formula, case, theory, remark, "log10(r_net / s⁻¹) per site at 250 °C, competing reactions neglected", "log10(r_net / s⁻¹) per site at 400 °C, competing reactions neglected", "log10(r_net / s⁻¹) per site at 550 °C, competing reactions neglected"
bare Pt(111), "reaction MoCl5 → MoCl4* + Cl* at a full inhibitor layer of butanal (bound by butanal → C4H7O* + ½ H2; 5.4 per nm²), 1.67 nm² cell, gas at 10 Pa", transition-state theory on optB88-vdW//r2SCAN+rVV10, "not checked against measurements; a product has no bond to the surface, and might desorb; the adsorbed precursor is ionized, so this holds only at about one per cell; the inhibitors move aside, over an unknown barrier; the product can fall back, so it assumes a further step that takes 1 s; the reference layer relaxed to a lower form; with estimated vibrations", -12.8, -13.0, -13.1